crystal  symmetry  case  method  ionization potential [eV]
Ti2VO6  Pnnm, No. 58  (100) facet, t_film = 9.3 Å  HSE06 hybrid DFT  6.28
Cs2InBiI6  R-3  (10-10) surface, 10.2 Å film  PBEsol+D3  5.23